Crystal; Space group; Case; Theory; Remark; Result; experiment
niobium monoxide (110) surface; Pm-3m, No. 221; film 7.9 angstroms in thickness; DFT (r2SCAN); -; work function 3.2 eV; -
TiTaNb2N4; P3m1; neutral N vacancy (next to 3 Nb and 3 Ta), 32-atom cell, from the pure elements; DFT (r2SCAN); -; defect formation energy 4.6 eV; -
Hg2ZnSeTe2; Imm2, No. 44; -; DFT (PBEsol); -; calculated gap between filled and empty levels 0.000 eV; -
Cd6S3TeSe2; P31m; -; DFT (r2SCAN); -; calculated smallest direct gap 0.964 eV; -
MoCoNiSi3; R3m; Fe substituting for Co, 25% Fe; revPBE; doubtful: the average over energy may be far from the value at the Fermi level itself, and can even change the other way; density of states within about 0.4 eV of the Fermi level 0.505 states/eV per atom; -
wurtzite ZnSe; P63mc; (10-10) surface, 13.8 Å film; PBE+D3(BJ); -; calculated smallest direct gap 1.817 eV; bulk ZnSe (wurtzite, P63mc): band gap = 2.83 eV (300 K, direct)
rutile germanium dioxide (001) surface; P4_2/mnm, No. 136; film 5.8 angstroms in thickness; HSE06@PBE; -; electron affinity 5.5 eV; -
TiMoTe4; P-6m2, No. 187; -; rev-vdW-DF2; -; density of states within about 0.4 eV of the Fermi level 0.423 states/eV per atom; -
BiSb3Te4Se2; -; two-dimensional crystal; DFT (PBEsol); -; energy of mixing from BiSb3Te6 and BiSb3Se6 as such sheets 12.02 meV/atom; -
Zr3Ti10Mo2N15; C2/m, No. 12; distant pair; DFT-LDA; -; density of states within about 0.4 eV of the Fermi level 0.397 states/eV per atom; -
SnTi2O6; C2; -; DFT (PBEsol); -; "lattice constant a 9.860 Å; lattice constant b 5.559 Å; lattice constant c 6.161 Å"; -
CoPtNi; P3m1; -; DFT (PBE); -; volume 13 Å³/atom; -
rock-salt tin telluride; -; neutral tin vacancy (VSn), 32-atom simulation cell, Te-rich chemical potentials; DFT (PBE); doubtful; defect formation energy 0.4 eV; -
ZrS2; -; sheet; hybrid DFT (HSE06); -; "calculated widest gap near the Fermi level 1.907 eV; calculated gap between filled and empty levels 1.907 eV"; -
Mg3ZnS3O; Amm2; neutral Mg-on-Zn antisite, 32-atom cell, from the pure elements; SevenNet-l3i5+D3(BJ) (machine-learned potential); -; defect formation energy -1.1 eV; -
Cs3HF2; Immm; (001) surface, 19.2 Å film; DFT (r2SCAN); doubtful; calculated smallest direct gap 3.342 eV; -
scandium oxide; C2/m, No. 12; substitutional fluorine on the oxygen site (FO) (4-fold site), 1 in every 18 substituted; DFT (PBEsol); -; "calculated widest gap near the Fermi level 3.647 eV; calculated gap between filled and empty levels 0.000 eV"; undoped Sc2O3 (cubic, Ia-3): band gap = 6.0 eV
ordered Mg0.5Zn0.5Se; R-3m, No. 166; substitutional bromine on the selenium site (BrSe), 1 in every 26 substituted; DFT (r2SCAN); -; "lattice constant a 3.827 Å; lattice constant c 18.76 Å; mean distance from the doped site to its 6 nearest neighbours 2.891 Å; change in volume per atom 0.774 %"; -
W2SSe3; P3m1; neutral W-on-Se antisite (site 1 of 3), 24-atom cell; r2SCAN+rVV10; doubtful; net spin moment of the cell 2 μB; -
Sb2Se3; Pnma; -; rev-vdW-DF2; -; energy of formation -0.2 eV/atom; formation enthalpy = -128.7 kJ/mol, or -0.26678 eV/atom (298.15 K)
monoclinic zirconia (010) surface; -; film 7.8 angstroms in thickness; DFT (PBEsol); doubtful: the cell's symmetry or starting geometry may have kept it from a lower structure; electron affinity 1.5 eV; ZrO2 (phase not stated): electron affinity = 2.5 eV
barium titanate; Pm, No. 6; -; DFT (PBE); -; "lattice constant a 3.996 Å; lattice constant b 3.996 Å; lattice constant c 4.227 Å"; -
ordered Si0.5Ge0.5; P1, No. 1; substitutional carbon on the germanium site (CGe) (site 4 of 4), 1 in every 16 substituted; HSE06@PBE; -; "calculated widest gap near the Fermi level 0.960 eV; calculated gap between filled and empty levels 0.960 eV"; Si0.5Ge0.5 (alloy, amorphous): optical gap = 1.43 eV (film, hydrogenated a-Si,Ge:H, about 50 at.% Ge, magnetron sputtered, Tauc plot)
InGa3Se3S; P3m1, No. 156; neutral selenium vacancy (VSe) (site 3 of 3), calculated in a cell of 32 atoms; HSE06@PBE; -; "calculated widest gap near the Fermi level 0.705 eV; calculated gap between filled and empty levels 0.705 eV"; -
Au; Fm-3m; -; PBEsol+D3(BJ); -; "density of states within about 0.2 eV of the Fermi level 0.287 states/eV per atom; mean Fermi velocity 13.28 10⁵ m/s"; -
NbO2; I41/a; Bi substituting for Nb, 1 in 8; DFT (PBE); -; "lattice constant a 9.797 Å; lattice constant c 6.262 Å; mean distance from the doped site to its 6 nearest neighbours 2.304 Å; change in volume per atom 5.423 %"; -
ordered HfSi0.5Sn0.5; P2_1/m, No. 11; -; PET-MAD-S 1.6 (machine-learned potential); -; energy of formation -0.5 eV/atom; -
Mg3ZnO4; Pm-3m; N substituting for O (next to 4 Mg and 2 Zn), 3.12% N; DFT (PBE); -; "lattice constant a 4.273 Å; mean distance from the doped site to its 6 nearest neighbours 2.113 Å; change in volume per atom 0.051 %"; -
Fe3Pt2Ni3; P-4m2; -; DFT (r2SCAN); -; "density of states within about 0.4 eV of the Fermi level 0.706 states/eV per atom; spin polarisation near the Fermi level -61.72 %; largest spin moment on one atom 3.214 μB"; -
Lu2GeSiO7; Cm, No. 8; -; SCAN; -; mean electron mass 0.43 m_e; -
wurtzite aluminum nitride (11-20) surface; P6_3mc, No. 186; film 4.7 angstroms in thickness; DFT (PBE); -; calculated band gap 2.0 eV; bulk AlN (wurtzite, P63mc): band gap = 6.2 eV (298 K)
MgAl2; Fd-3m, No. 227; neutral aluminum-on-magnesium antisite defect (AlMg), 48-atom simulation cell, Mg-rich chemical potentials; DFT (PBEsol); doubtful; defect formation energy 0.4 eV; -